Within rev-vdW-DF2, BHI on the (110) surface of molybdenum (remark: some starts fell apart, so it may be short-lived) is found to have a shortest adsorbate-to-substrate B–Mo bond distance of 2.14 Å, a shortest adsorbate-to-substrate H–Mo bond distance of 2.00 Å, a shortest adsorbate-to-substrate I–Mo bond distance of 2.91 Å, an internal B-H bond length of the adsorbate of 1.27 Å and an internal B-I bond length of the adsorbate of 2.25 Å.